DFT results

Compound, Symmetry, Functional, Formation energy [eV per atom]
Nb1 Si4 Ti1, "Amm2, #38", PET-MAD-S 1.6 (machine-learned potential), -0.51